Simulation summary

Task: estimate the MACE-MPA-0 (machine-learned potential) result for Mn5Ge in Cmmm (remark: doubtful: it relaxed to a cell whose proportions differ from the given one's by over 8%).
Answer: V/N 11.5 Å³/atom